DFT results

With r2SCAN meta-GGA, we obtain for an In atom (bonded to 5 O; 3.31 Å from the defect) at an O vacancy holding two H (charge +2; as one H on metal and a hydroxyl; the missing O was bonded to 2 In and 2 Ga; nearest metals Ga at 2.0 Å, In at 2.3 Å, Ga at 2.3 Å, In at 3.0 Å and In at 3.3 Å) in amorphous ternary oxide containing indium and gallium in a mole ratio of 1 to 1 (remark: not checked against measurements; a learned potential made the glass; without the cell's charged background, about 0.2 eV higher per unit of positive charge; with the core hole its sign may differ) an In 1s binding energy shift without final-state effects, relative to the In average in the defect-free film of 0.11 eV and an initial-state ΔBE(In 1s) vs. the same atom without the defect of -0.05 eV.
Calculations on an In atom (neighbours O at 2.15, 2.24, 2.25, 2.26 and 2.33 Å; H at 1.77 Å; nearest metal Ga at 3.29 Å; 1.77 Å from the defect) at interstitial H (charge -1; as H on metal; nearest metals In at 1.8 Å, Ga at 2.3 Å, Ga at 2.5 Å, In at 3.0 Å and In at 3.1 Å) in amorphous In-Ga oxide (In:Ga = 1:2) with r2SCAN meta-GGA (remark: not checked against measurements; a learned potential made the glass; usually not the lowest form at this charge; without the cell's charged background, about 0.2 eV higher per unit of positive charge; with the core hole its sign may differ) yield an In 1s binding energy shift without final-state effects, relative to the In average in the defect-free film of 0.05 eV and an initial-state ΔBE(In 1s) vs. the same atom without the defect of -0.58 eV.
With r2SCAN meta-GGA, we obtain for an In atom (bonded to 5 O; 2.32 Å from the defect) at an O vacancy with one H 4.3 Å away (charge -1; as H on metal; the missing O was bonded to 2 In and 1 Ga; the metals nearest to the vacant site are In at 1.8 Å, In at 2.0 Å, In at 2.2 Å, In at 2.3 Å and In at 3.8 Å) in amorphous ternary oxide containing indium and gallium in a mole ratio of 2 to 1 (remark: not checked against measurements; a learned potential made the glass; it may ionize in a larger cell; metals trap two of the electrons, and in HSE06 such forms are almost never as stable as charge +1; without the cell's charged background, about 0.2 eV higher per unit of positive charge; with the core hole its sign may differ) an In 1s binding energy shift without final-state effects, relative to the In average in the defect-free film of 0.05 eV and an initial-state ΔBE(In 1s) vs. the same atom without the defect of 0.14 eV.
Calculations on an In atom (neighbours O at 2.07, 2.11, 2.12, 2.12 and 2.17 Å; nearest metal In at 3.17 Å; 1.98 Å from the defect) at an O vacancy (charge +2; the missing O was bonded to 4 In; nearest metals In at 2.0 Å, In at 2.5 Å, In at 2.9 Å, In at 3.0 Å and Zn at 3.2 Å) in amorphous ternary oxide containing indium and zinc in a mole ratio of 5 to 1 with r2SCAN meta-GGA (remark: not checked against measurements; a learned potential made the glass; includes a lasting rearrangement of the glass; without the cell's charged background, about 0.2 eV higher per unit of positive charge; with the core hole its sign may differ) yield an In 1s binding energy shift without final-state effects, relative to the In average in the defect-free film of 0.08 eV and an initial-state ΔBE(In 1s) vs. the same atom without the defect of 0.48 eV.
Calculations on an In atom (bonded to 4 O and 1 H; to 5 O without the defect; 1.77 Å from the defect) at an O vacancy holding one H (charge -1; as H on metal; the missing O was bonded to 2 In and 2 Zn; nearest metals Zn at 1.7 Å, In at 1.9 Å, Zn at 2.2 Å, In at 2.4 Å and Zn at 3.3 Å) in a-In–Ga–Zn–O with cation ratio In:Ga:Zn = 3:1:1 with r2SCAN meta-GGA (remark: not checked against measurements; a learned potential made the glass; it may ionize in a larger cell; metals trap two of the electrons, and in HSE06 such forms are almost never as stable as charge +1; without the cell's charged background, about 0.2 eV higher per unit of positive charge; with the core hole its sign may differ) yield an In 1s binding energy shift without final-state effects, relative to the In average in the defect-free film of -0.19 eV and an initial-state ΔBE(In 1s) vs. the same atom without the defect of -0.36 eV.